compound; space group; experimental value; method; result
Cu2GdKAs2; P-3m1; -; r²SCAN; "mass per unit volume 5.96 g/cm³; E_compound − E_competing phases -14 meV per atom; cohesive energy Ec 3.86 eV atom⁻¹; N(EF) 0.12 per eV per atom"
antifluorite Rb2O; Fm-3m; density = 4 g/cm³ (cubic, 298 K), cohesive energy = 2.57 eV per atom; PBE; "mass per unit volume 3.83 g/cm³; E_compound − E_competing phases -85 meV per atom; cohesive energy Ec 2.45 eV atom⁻¹"